DFT results

Formula & Space group & System & Method & Remark & Total magnetic moment per atom [μ_B/atom] \\
\hline
Zn3CuO4 & P-43m & - & r²SCAN & - & 0.12 \\
URuGa & P-62m & +0.75% uniaxial strain along [0001] & GGA-PBEsol & - & 0.48 \\
Ca2IrBiO6 & P-1 & on the lattice of Sr2IrBiO6 & HSE & - & 0.20 \\
Mn3Fe2Pt & P3m1 & - & HISS & not the ground state & 3.20 \\